{"formula": "orthorhombic GaScSr2O5", "case": "(010) slab", "xc": "r2SCAN", "surface energy per unit area [J m-2]": 1.27}